DFT results

[HSE06+D3(BJ)//r2SCAN+rVV10] Ir_2/Cl:Si(100)-(2×1), each dimer atom singly Cl-capped, best structure found, including reacted configurations (remark: the same calculation in r2SCAN+rVV10 missed its lab check; may include a change of the surface itself; an atom lies within the surface; it reacts with the surface, and a lower structure may well be missing; the program warned about an electronic state): average energy per atom needed to remove all atoms of the cluster from the surface to vacuum as free atoms = 5.91 eV
[HSE06+D3(BJ)//r2SCAN+rVV10] Ir6/MoS2 monolayer, freestanding, with 1 in 16 top S atoms vacant, most stable structure located, not reacted with the substrate (remark: the same calculation in r2SCAN+rVV10 missed its lab check): average energy per atom needed to remove all atoms of the cluster from the surface to vacuum as free atoms = 4.98 eV